First-principles data

Compound & System & Method & Ionization energy [eV] \\
\hline
rhombohedral gadolinium oxyfluoride & (01-12) face, terminated by OF over Gd, from the bulk band edges & r2SCAN meta-GGA & 6.60 \\